Calculated properties

Ca3RhN3 (space group P63/m) by DFT (PBEsol) -> net magnetic moment μ 0.00 μB per atom
HfInF7 (space group Amm2) by r2SCAN meta-GGA -> net magnetic moment μ 0.00 μB per atom